Simulation summary

The neutral V_Tl defect in trigonal F6GaLiTl2 [P-3m1, trigonal] (30-atom cell) was studied in HSE06 hybrid DFT, where its average outward relaxation of the first-neighbor shell around the defect equals 0.151 Å and its displacement d_max of the most displaced host atom equals 0.667 Å. Within r2SCAN meta-GGA, a neutral S-on-Ir antisite in CuIrGeS4 [Imma] (28-atom cell) is found to have an average outward relaxation of the first-neighbor shell around the defect of 0.117 Å and a displacement d_max of the most displaced host atom of 0.159 Å. Within r2SCAN meta-GGA, neutral vanadium on the aluminum site in hexagonal AlC2V3 [P6_3/mmc, hexagonal] (48-atom cell) is found to have an average outward relaxation of the first-neighbor shell around the defect of 0.001 Å and a displacement d_max of the most displaced host atom of 0.029 Å. The neutral V_Co defect in cubic Co4TaZr [F-43m, cubic] (24-atom cell) was studied in r2SCAN meta-GGA, where its average outward relaxation of the first-neighbor shell around the defect equals -0.011 Å and its displacement d_max of the most displaced host atom equals 0.190 Å.